Simulation summary

| Formula | System | Theory | Remark | Result |
|---|---|---|---|---|
| *CH2CCH + *O → *CHCCH + *OH on Ru(10-11) | - | optB88-vdW//rev-vdW-DF2 | not checked against measurements | surface reaction energy ΔE, each adsorbate in its own cell 0.23 eV |
| MoOF2(ads) → MoOF(ads) + F(ads) on the Mo(321) surface | - | r²SCAN+rVV10//rev-vdW-DF2 | this method puts whole depositions too far uphill | surface reaction energy ΔE, each adsorbate in its own cell -0.82 eV |
| hydroxylated tetragonal SrTiO3(001), SrO-ended, with 3.3 OH that bridge two Sr and 3.3 lattice OH per nm² | etch step *Sr + *OH + HBr(g) → *Sr-Br + H2O(g) (HBr turning OH into H2O, with its Br going to Sr), 1.21 nm² cell | rev-vdW-DF2//r²SCAN+rVV10 | not checked against measurements; the surface is metastable, as it has a lower form | energy of reaction between the separated reactants and the separated products -1.13 eV; reaction energy from the separated reactants to the adsorbed products, before desorption -1.70 eV; product desorption energy 0.57 eV |
| decomposition of adsorbed CNH2 to adsorbed NH2 and adsorbed atomic carbon on the Rh(111) surface | - | rev-vdW-DF2 | not checked against measurements | surface reaction energy ΔE, each adsorbate in its own cell 0.33 eV |
| AlN(0001) with three NH2 and one NH3 per four surface Al atoms | reaction N-H* + Mo(NtBu)2(NMe2)2 → N-Mo(NtBu)(NHtBu)(NMe2)2* (Mo(NtBu)2(NMe2)2 = bis(tert-butylimido)bis(dimethylamido)molybdenum), 1.00 nm² cell | r²SCAN+rVV10 | not checked against measurements; the polar slab has an unscreened field | energy of the adsorbed products relative to the separated reactants, with surface annealing 0.62 eV |
| SiO2 (amorphous) | reaction Si-O + HCl → Si-Cl + H-O of one molecule with one Si-O bond, at one 1.61 Å bond picked as typical, with the attacked Si bonded to 4 O, and the leaving O to 2 Si at an angle of 158° to the bond | r²SCAN on r²SCAN+rVV10 geometries | the same calculation in r2SCAN+rVV10 missed its lab check on reaction energies; a learned potential made the glass | ΔrE relative to the infinitely separated molecule and glass, negative if exoergic 1.29 eV |
| TiN(111) covered by a complete O layer continuing the N sublattice, with H on one third of the O atoms | reaction O-H* + MoOF4 → O-MoF4(OH)*, 0.93 nm² cell | RPBE//r²SCAN+rVV10 | not checked against measurements | reaction energy before product desorption, relative to the separated reactants 0.12 eV |
| surface decomposition of SiICH3* to SiCH3* + I* on the Si termination of tetragonal-phase MoSi2(112) | - | rev-vdW-DF2 | not checked against measurements; the surface itself rearranges | surface reaction energy ΔE, each adsorbate in its own cell -0.31 eV |
| hydrogen transfer from adsorbed BHN(C(CH3)(NCH3))(CH3) to the Cu(111) surface leaving adsorbed BN(C(CH3)(NCH3))(CH3) | - | rev-vdW-DF2 | not checked against measurements | surface reaction energy ΔE, each adsorbate in its own cell -0.01 eV |
| hydrogen-passivated Si(100)-2×1 surface with one hydrogen atom on each dimer atom | etch step (*O)(*Si)(*SiH)SiH + H2O2(g) → (*Si)(*SiH)SiH(OH) + *OOH (H2O2 breaking the Si-O back bond; O inserted in one of its back bonds), 1.18 nm² cell | rev-vdW-DF2//r²SCAN+rVV10 | not checked against measurements | ΔE (separated reactants → product) 0.27 eV |
| the reaction CH3C(CH)O* → CH3CCH* + O* on Si-terminated CoSi2(111) | - | optB88-vdW//rev-vdW-DF2 | not checked against measurements | surface reaction energy ΔE, each adsorbate in its own cell 0.09 eV |
| otherwise H-covered GaN(0001) surface at −3.0% biaxial in-plane strain | reaction NH2* + H* → NH3(g) (recombinative desorption) at two neighbouring top atoms (Ga-NH2 and Ga-H), H on three top atoms in four, 0.99 nm² cell | rev-vdW-DF2//r²SCAN+rVV10 | not checked against measurements; the surface rearranged as it relaxed | reaction energy ΔEr to the isolated products 2.75 eV; reaction energy, final state = products on the surface before desorption 1.14 eV; desorption energy of the gaseous product 1.61 eV |
| Cl abstraction from adsorbed cyclo[CH(SiCl)CHCHCHCH] giving adsorbed cyclo[CH(Si)CHCHCHCH] and adsorbed Cl on Ni-terminated δ-Ni2Si(100) (b < a < c setting) | - | optB88-vdW//rev-vdW-DF2 | not checked against measurements | surface reaction energy ΔE, each adsorbate in its own cell -0.29 eV |
| hydrogenated amorphous silicon carbonitride (SiCN:H) with 39% H (modelled as Si36N22C28H54) | reaction Si-N + NH3 → Si-NH2 + H-N of one molecule with one Si-N bond, at one 1.77 Å bond picked for a low transition state, with the attacked Si bonded to 2 N and 2 C, and the leaving N to 1 H and 2 Si at angles of 116° and 118° to the bond | rev-vdW-DF2 on r²SCAN+rVV10 geometries | the same calculation in r2SCAN+rVV10 missed its lab check on reaction energies; the glass is a bond-switching model | ΔrE relative to the infinitely separated molecule and glass, negative if exoergic -0.15 eV |
| a-Al2O3 with a surface OH coverage of 7.2 per nm² | reaction O-[C4H12NSi]* + HfCl4 → O-HfCl3* + [C4H12NSi]Cl at a full inhibitor layer of bis(dimethylamino)dimethylsilane (bound by SiMe2(NMe2)2 + H* → SiC4H12N* + C2H7N; 1.8 per nm²), 1.11 nm² cell | ωB97M-V//r²SCAN+rVV10 | not checked against measurements; one patch of a glass that a learned potential made; the separated products may be too high; the slab has a lower form | E(separated products) − E(separated reactants) -0.70 eV |
| bare Co(0001) surface | reaction HfI4 → HfI3* + I*, 0.84 nm² cell | r²SCAN+rVV10 | not checked against measurements | energy of the adsorbed products relative to the separated reactants, with surface annealing -4.23 eV |
| reaction AlH(Me-amd)* → AlH* + Me-amd* on Al-terminated θ-CuAl2(001) | Me-amd: N,N'-dimethylacetamidinate | r²SCAN+rVV10//rev-vdW-DF2 | this method puts whole depositions too far uphill | surface reaction energy ΔE, each adsorbate in its own cell 0.00 eV |
| the reaction CH3CHCHC* → CH2CHCHC* + H* on Al-terminated γ-TiAl(110) | - | optB88-vdW//rev-vdW-DF2 | not checked against measurements | surface reaction energy ΔE, each adsorbate in its own cell -0.16 eV |
| a-WO3 with 4.1 OH/nm² (W native oxide model) | reaction O-H* + Ru(EtCp)2 → O-Ru(EtCp)* + EtCpH (Ru(EtCp)2 = bis(ethylcyclopentadienyl)ruthenium) at a full inhibitor layer of (dimethylamino)trimethylsilane (bound by SiMe3(NMe2) + H* → SiC3H9* + C2H7N; 2.7 per nm²), 1.46 nm² cell | rev-vdW-DF2//r²SCAN+rVV10 | not checked against measurements; one patch of a glass that a learned potential made | reaction energy before product desorption, relative to the separated reactants 2.60 eV; E(separated products) − E(separated reactants) 3.32 eV |
| amorphous InGaZnO4 with 6.9 OH per nm² | reaction O-H* + O-W(NtBu)2(NMe2)* → (O)2W(NtBu)2* + HNMe2 (later ligand exchange; following O-H* + W(NtBu)2(NMe2)2 → O-W(NtBu)2(NMe2)* + HNMe2; the grafted W is bonded to one O and one OH of the surface), 1.16 nm² cell | ωB97M-V//r²SCAN+rVV10 | not checked against measurements; one patch of a glass that a learned potential made | reaction energy ΔEr to the isolated products 0.28 eV; reaction energy, final state = products on the surface before desorption 0.65 eV |
| a-Si3N4 with 4.3 NH2/nm² and 4.3 NH/nm² | reaction N-H* + Hf(NMe2)4 → N-Hf(NMe2)3* + HNMe2 (Hf(NMe2)4 = tetrakis(dimethylamido)hafnium), 1.16 nm² cell | HSE06-D3(BJ)//r²SCAN+rVV10 | not checked against measurements; includes a surface proton's move; its edge-sharing tetrahedra may be unusually reactive; one patch of a glass that a learned potential made; the slab has a lower form | reaction energy before product desorption, relative to the separated reactants -1.04 eV; E(separated products) − E(separated reactants) -0.52 eV; overall reaction energy, separated reactants to separated products (annealed surface) -1.28 eV; desorption energy of the gaseous by-product 0.53 eV |
| non-crystalline SiOₓ of composition x = 1.75 (Si40O70 cell) | reaction Si-Si + H2O → Si-OH + H-Si of one molecule with one Si-Si bond, at one 2.35 Å bond picked for a low product and as typical, with the attacked Si bonded to 3 O and 1 Si, and the leaving Si to 3 O and 1 Si at angles of 102°, 103° and 132° to the bond | PBE0-D3(BJ) on r²SCAN+rVV10 geometries | the same calculation in r2SCAN+rVV10 missed its lab check on reaction energies; the glass is a bond-switching model | ΔrE relative to the infinitely separated molecule and glass, negative if exoergic -0.59 eV |
| bond scission in SiClN(C(CH3)(NCH(CH3)2))(CH(CH3)2)* giving iPr-amd* + SiCl* on NiSi(111) with mixed Ni/Si termination | iPr-amd: N,N'-diisopropylacetamidinate | rev-vdW-DF2 | not checked against measurements; the surface itself rearranges | surface reaction energy ΔE, each adsorbate in its own cell -0.72 eV |
| surface reaction H2O(ads) + Cl(ads) → HCl(ads) + OH(ads) on Al/Ni-terminated NiAl(110) | - | RPBE//rev-vdW-DF2 | not checked against measurements | surface reaction energy ΔE, each adsorbate in its own cell 0.52 eV |